Calculated properties

InGaPAs [Pmm2] | LDA (remark: without LO-TO splitting) | ω_max(Γ) 329 1/cm
ErVC2 [R-3m] | SevenNet-0 (machine-learned potential) (remark: without LO-TO splitting) | ω_max(Γ) 634 1/cm